{"formula": "Na₂TaNbO₆", "sg": "R-3, no. 148", "xc": "MACE-MPA-0+D3(BJ) (machine-learned potential)", "elastic stiffness c11 [GPa]": 264.3, "elastic stiffness c12 [GPa]": 84.56, "elastic stiffness c13 [GPa]": 87.12, "elastic stiffness c33 [GPa]": 235.1, "elastic stiffness c44 [GPa]": -0.15}
{"formula": "fcc Fe", "sg": "Fm-3m, no. 225", "xc": "r2SCAN", "remark": "not the ground state; doubtful", "elastic stiffness c11 [GPa]": 111.2, "elastic stiffness c12 [GPa]": 202.9, "elastic stiffness c44 [GPa]": 73.93, "experiment": "C11 154 GPa (γ (fcc), single crystal, 1428 K, adiabatic, approximate), C12 122 GPa (γ (fcc), single crystal, 1428 K, adiabatic, approximate), C44 77 GPa (γ (fcc), single crystal, 1428 K, adiabatic, approximate)"}
{"formula": "Cu5Sn3", "sg": "P-6m2", "xc": "SevenNet-l3i5 (machine-learned potential)", "elastic stiffness c11 [GPa]": 132.2, "elastic stiffness c12 [GPa]": 113.7, "elastic stiffness c13 [GPa]": 66.31, "elastic stiffness c33 [GPa]": 129.9, "elastic stiffness c44 [GPa]": 0.07}
{"formula": "B2 TaRu", "xc": "r2SCAN", "remark": "doubtful: the cell is unstable against strain in DFT", "elastic stiffness c11 [GPa]": 104.3, "elastic stiffness c12 [GPa]": 354.1, "elastic stiffness c44 [GPa]": 86.99}
{"formula": "PtCu₂Ti", "sg": "F-43m, no. 216", "xc": "SevenNet-0 (machine-learned potential)", "elastic stiffness c11 [GPa]": 148.8, "elastic stiffness c12 [GPa]": 179.5, "elastic stiffness c44 [GPa]": 39.74}
{"formula": "Pt₂ReGa", "sg": "Fm-3m, no. 225", "case": "in the Pt₂MnGa lattice", "xc": "SevenNet-0 (machine-learned potential)", "elastic stiffness c11 [GPa]": 181.0, "elastic stiffness c12 [GPa]": 279.1, "elastic stiffness c44 [GPa]": -133.8}
{"formula": "MnLi3", "sg": "P4/mmm", "xc": "PET-OMat-S (machine-learned potential)", "elastic stiffness c11 [GPa]": 57.79, "elastic stiffness c12 [GPa]": -7.41, "elastic stiffness c13 [GPa]": 11.71, "elastic stiffness c33 [GPa]": 31.32, "elastic stiffness c44 [GPa]": 14.78, "ω_max(Γ) of the simulation cell [cm⁻¹]": 395.4}
{"formula": "PbZnSe₂", "sg": "P3m1, no. 156", "xc": "PET-OMat-S (machine-learned potential)", "elastic stiffness c11 [GPa]": 53.54, "elastic stiffness c12 [GPa]": 22.80, "elastic stiffness c13 [GPa]": 18.01, "elastic stiffness c33 [GPa]": 41.44, "elastic stiffness c44 [GPa]": -10.01}
{"formula": "RbMg₂AsS", "sg": "I-4m2, no. 119", "xc": "PBE", "elastic stiffness c11 [GPa]": 50.61, "elastic stiffness c12 [GPa]": 23.10, "elastic stiffness c13 [GPa]": 15.81, "elastic stiffness c33 [GPa]": 70.95, "elastic stiffness c44 [GPa]": -0.33}
{"formula": "Ta3Mo3C4", "sg": "P3m1", "xc": "PET-OMat-S (machine-learned potential)", "elastic stiffness c11 [GPa]": 444.3, "elastic stiffness c12 [GPa]": 158.2, "elastic stiffness c13 [GPa]": 171.3, "elastic stiffness c33 [GPa]": 441.2, "elastic stiffness c44 [GPa]": -46.80}
{"formula": "MoZr₂VN₄", "sg": "P4mm, no. 99", "xc": "MACE-MPA-0 (machine-learned potential)", "elastic stiffness c11 [GPa]": 407.5, "elastic stiffness c12 [GPa]": 221.9, "elastic stiffness c13 [GPa]": 140.9, "elastic stiffness c33 [GPa]": 353.9, "elastic stiffness c44 [GPa]": -374.9}
{"formula": "In₂AlSb₃", "sg": "P-3m1, no. 164", "xc": "PET-OMat-S (machine-learned potential)", "elastic stiffness c11 [GPa]": 54.70, "elastic stiffness c12 [GPa]": 34.20, "elastic stiffness c13 [GPa]": 44.29, "elastic stiffness c33 [GPa]": 49.85, "elastic stiffness c44 [GPa]": 19.69}
{"formula": "Zn2SnSiO6", "sg": "R3", "xc": "MACE-MPA-0 (machine-learned potential)", "elastic stiffness c11 [GPa]": 287.8, "elastic stiffness c12 [GPa]": 123.7, "elastic stiffness c13 [GPa]": 51.55, "elastic stiffness c33 [GPa]": 186.8, "elastic stiffness c44 [GPa]": 4.67}
{"formula": "Rb₂PtGe₂", "sg": "P-3m1, no. 164", "xc": "LDA", "remark": "doubtful: the cell is unstable against strain in DFT", "elastic stiffness c11 [GPa]": 16.96, "elastic stiffness c12 [GPa]": 16.60, "elastic stiffness c13 [GPa]": 3.56, "elastic stiffness c33 [GPa]": 220.0, "elastic stiffness c44 [GPa]": -2.53}
{"formula": "MoPt₂Ni₃Si₆", "sg": "P4mm, no. 99", "xc": "SevenNet-l3i5 (machine-learned potential)", "elastic stiffness c11 [GPa]": 181.1, "elastic stiffness c12 [GPa]": 191.1, "elastic stiffness c13 [GPa]": 161.9, "elastic stiffness c33 [GPa]": 346.4, "elastic stiffness c44 [GPa]": 67.16}
{"formula": "In₂O", "sg": "Pn-3m, no. 224", "xc": "PET-MAD-S 1.6 (machine-learned potential)", "elastic stiffness c11 [GPa]": 89.54, "elastic stiffness c12 [GPa]": 57.10, "elastic stiffness c44 [GPa]": -1.17}
{"formula": "CoNiP₂", "sg": "P4/mmm, no. 123", "xc": "MACE-MPA-0 (machine-learned potential)", "elastic stiffness c11 [GPa]": 162.3, "elastic stiffness c12 [GPa]": 142.7, "elastic stiffness c13 [GPa]": 136.0, "elastic stiffness c33 [GPa]": 178.3, "elastic stiffness c44 [GPa]": -365.1}
{"formula": "Mg₂ZnAs₂", "sg": "I4/mmm, no. 139", "xc": "PET-OMat-S (machine-learned potential)", "elastic stiffness c11 [GPa]": 75.82, "elastic stiffness c12 [GPa]": 38.40, "elastic stiffness c13 [GPa]": 12.64, "elastic stiffness c33 [GPa]": 119.2, "elastic stiffness c44 [GPa]": -76.34}
{"formula": "ZnY₆Ag", "sg": "P-6m2, no. 187", "xc": "SevenNet-l3i5 (machine-learned potential)", "elastic stiffness c11 [GPa]": 49.44, "elastic stiffness c12 [GPa]": 45.07, "elastic stiffness c13 [GPa]": 41.07, "elastic stiffness c33 [GPa]": 61.79, "elastic stiffness c44 [GPa]": -10.07}
{"formula": "Rb5AgSe3", "sg": "P-62m", "xc": "PBE", "elastic stiffness c11 [GPa]": 22.34, "elastic stiffness c12 [GPa]": 18.23, "elastic stiffness c13 [GPa]": 0.53, "elastic stiffness c33 [GPa]": 20.22, "elastic stiffness c44 [GPa]": -3.00}
{"formula": "MgZn₅Se₃Te₃", "sg": "P3m1, no. 156", "xc": "PET-OMAD-S+D3(BJ) (machine-learned potential)", "elastic stiffness c11 [GPa]": 79.68, "elastic stiffness c12 [GPa]": 48.50, "elastic stiffness c13 [GPa]": 33.60, "elastic stiffness c33 [GPa]": 107.4, "elastic stiffness c44 [GPa]": -42.94}
{"formula": "Ir2Ag2AlAs", "sg": "P4mm", "xc": "PET-MAD-S 1.6 (machine-learned potential)", "elastic stiffness c11 [GPa]": 186.8, "elastic stiffness c12 [GPa]": 111.8, "elastic stiffness c13 [GPa]": 78.96, "elastic stiffness c33 [GPa]": 207.3, "elastic stiffness c44 [GPa]": -11.24}
{"formula": "NiPt", "sg": "Pm-3m, no. 221", "xc": "PBE", "remark": "doubtful: the cell is unstable against strain in DFT", "elastic stiffness c11 [GPa]": 176.5, "elastic stiffness c12 [GPa]": 240.4, "elastic stiffness c44 [GPa]": 133.3}
{"formula": "Mg₆Zn₂AlN", "sg": "P4/mmm, no. 123", "xc": "PBE", "elastic stiffness c11 [GPa]": 80.38, "elastic stiffness c12 [GPa]": 6.13, "elastic stiffness c13 [GPa]": 13.04, "elastic stiffness c33 [GPa]": 97.15, "elastic stiffness c44 [GPa]": -6.44}